Calculated properties

DFT-PBE run on Ba2SeCl2 (P-3m1) finished: calculated band gap = 3.32 eV
DFT-r2SCAN run on BaCuZnAs2 (I-4m2) finished: shear modulus = 24 GPa, Young's modulus = 64 GPa
DFT-r2SCAN run on molybdenum trifluoride (P-62c) finished: density = 4.54 g/cm³, energy above competing phases = 85 meV/atom, cohesive energy = 4.58 eV/atom [observed: MoF3 (R-3c): density 4.64 g/cm³]
r2SCAN+U run on LiMnAlF7 (Cc) finished: density = 3.50 g/cm³, energy above competing phases = 36 meV/atom
DFT-r2SCAN run on Zr2V3Co (R-3m) finished: calculated band gap = 0.00 eV
DFT-HSE06 run on Sr6Lu17AuO32 (Pm) finished: calculated band gap = 3.26 eV
DFT-HSE06 run on CsSO3F (Ima2) finished: energy of formation = -1.92 eV per atom
r2SCAN+U run on NiReF6 (R-3) finished: density = 5.95 g/cm³
r2SCANh run on InAl2P3 (P3m1) finished: net moment = 0.00 μB per atom
r2SCAN+U+rVV10 run on K2NaCrCl6 (Fm-3m) finished: energy of formation = -1.90 eV per atom
DFT-PBE run on GdScCu4 (Pmma) finished: density = 7.30 g/cm³, energy above competing phases = 20 meV/atom, cohesive energy = 3.89 eV/atom, states at Fermi level = 0.67 per eV per atom
DFT-r2SCAN run on K2LaIO6 (P6_3/mmc) finished: volume = 15.5 Å³ per atom
r2SCAN+rVV10 run on TlCuAu4S3 (Cc) finished: net moment = 0.00 μB per atom
r2SCAN+rVV10 run on sodium trichloromercurate (I4mm) finished: density = 4.20 g/cm³, cohesive energy = 2.47 eV/atom
r2SCAN+U run on Mn4Pd9O26 (Pnnm) finished: calculated band gap = 0.52 eV
DFT-r2SCAN run on KSmSn (P4/nmm) finished: volume = 41.7 Å³ per atom
DFT-r2SCAN run on GdMn3B2 (P6/mmm) finished: net moment = 0.03 μB per atom
DFT-r2SCAN run on groutite (manganese oxyhydroxide) finished: energy of formation = -1.70 eV per atom [observed: MnO(OH) (monoclinic, P21/c): formation enthalpy -577 kJ/mol, or -1.5 eV/atom (298 K)]
DFT-r2SCAN run on NdAg5As2 (P4/nmm) finished: density = 8.85 g/cm³, energy above competing phases = 15 meV/atom, states at Fermi level = 0.17 per eV per atom
r2SCAN+rVV10 run on HgZnTeCl2 (P2_1/m), spin polarisation off finished: energy of formation = -0.83 eV per atom
r2SCAN+rVV10 run on Na4TiS4 (P42/nmc), no spin finished: calculated least direct gap = 2.44 eV
DFT-HSE06 run on Ba3Sm4O9 (R3) (remark: 4f levels left out) finished: calculated band gap = 4.66 eV
PBEsol+DMFT at 600 K with a fixed double counting, paramagnetic run on Ti4AlCO2 (P6_3/mmc) finished: paramagnet's gap by DMFT = 0.0 eV, mass enhancement by DMFT = 1.2, electronic heat capacity coefficient γ by DMFT, per formula unit = 14.3 mJ/(mol K²), largest instantaneous local moment along one axis by DMFT = 1.61 μB, paramagnet's largest lasting local moment along one axis by DMFT = 0.2 μB
DFT-r2SCAN run on TiVNi2Si2 (P2_1/m), spin polarisation off finished: density = 6.06 g/cm³, cohesive energy = 5.40 eV/atom, states at Fermi level = 0.723 per eV per atom
DFT-PBE run on KPt2B2 (I4/mmm) finished: calculated band gap = 0.00 eV
DFT-r2SCAN run on BeB4O4N2 (C222) finished: energy of formation = -2.10 eV per atom
the RPA on formation and cohesion (on PBEsol's orbitals) run on YPtCd2 (Cmcm) finished: formation energy by the RPA = -0.68 eV per atom
DFT-r2SCAN run on Ca2Fe3O8 (C2/m) finished: volume = 11.8 Å³ per atom
G0W0@r2SCAN run on Tl5S2Br (I4/mcm), start: r²SCAN finished: least direct gap by G0W0 from r2SCAN = 1.03 eV, excess of the least direct gap over the band gap by G0W0 from r2SCAN = 0.00 eV
DFT-r2SCAN run on RbNiO2 (C2/m) finished: largest atomic moment = 0.86 μB, magnetisation = 0.00 T, lead of parallel spins over the best other order = -4 meV per magnetic atom
PBEsol+U+V (U and V by linear response) run on α-Fe2O3 (R-3c), element: Fe finished: band gap by PBEsol+U+V = 3.04 eV [observed: band gap 2.1 eV (300 K)]
r2SCAN+rVV10 run on SrZnOSe (R3m) finished: net moment = 0.00 μB per atom